{"compound": "EuHf(AsO4)2", "space_group": "C2, No. 5", "method": "HSE06", "calculated smallest valence-to-conduction band separation at the same k-point [eV]": 2.17}
{"compound": "Ni2InS3 (nickel indium sulfide)", "space_group": "Pc, No. 7", "method": "HSE06", "calculated smallest valence-to-conduction band separation at the same k-point [eV]": 0.08}
{"compound": "Hf2Rh2SbAs", "space_group": "Pm", "method": "HSE06", "calculated smallest valence-to-conduction band separation at the same k-point [eV]": 1.34, "calculated SOC-corrected band gap [eV]": 1.33, "calculated direct band gap with SOC [eV]": 1.33}
{"compound": "aluminum orthotantalate (AlTaO4)", "space_group": "C2/m, No. 12", "method": "HSE06", "calculated smallest valence-to-conduction band separation at the same k-point [eV]": 6.11, "calculated SOC-corrected band gap [eV]": 5.78, "calculated direct band gap with SOC [eV]": 6.09}
{"compound": "AuAlCr4S8 (gold aluminum chromium sulfide)", "space_group": "F-43m, No. 216", "method": "HSE06", "calculated smallest valence-to-conduction band separation at the same k-point [eV]": 2.05, "calculated SOC-corrected band gap [eV]": 2.02}
{"compound": "Cs2Sc2TeSe3", "space_group": "P3m1", "method": "HSE06", "calculated smallest valence-to-conduction band separation at the same k-point [eV]": 2.08, "calculated SOC-corrected band gap [eV]": 1.09, "calculated direct band gap with SOC [eV]": 1.81}
{"compound": "K6Ge2O7", "space_group": "P21/c", "method": "HSE06", "calculated smallest valence-to-conduction band separation at the same k-point [eV]": 4.90, "calculated SOC-corrected band gap [eV]": 4.90}
{"compound": "Rb4KNp3O12 (rubidium potassium neptunium oxide)", "space_group": "I4/mmm, No. 139", "method": "r²SCAN+U", "calculated smallest valence-to-conduction band separation at the same k-point [eV]": 1.53, "calculated SOC-corrected band gap [eV]": 1.01}